According to RPBE on rescaled r²SCAN geometries, the V_C–N complex in Ti2AlC in P63/mmc, #194 (remark: not checked against measurements) has a base-10 logarithm of the number of vacancies per host atom needed to bind half of the nitrogen atoms at 100 °C of -50.7, a base-10 logarithm of the number of vacancies per host atom needed to bind half of the nitrogen atoms at 400 °C of -28.3 and a base-10 logarithm of the number of vacancies per host atom needed to bind half of the nitrogen atoms at 800 °C of -18.0.